Simulation summary

Calculations on a nearest-neighbor Hf_Ge–Vac_O pair in α-quartz GeO2 (space group #152) (charge +1, spin 1/2, about C1 symmetry, nucleus: Ge with 3 O at 1.77 to 1.78 Å, with the most spin) with r²SCAN on HSE06 geometries (remark: this charge is never the stable one) yield a quadrupole coupling eQVzz/h of ⁷³Ge of -9.33 MHz and a net spin on the atom (in its Voronoi cell) of 0.600 electrons.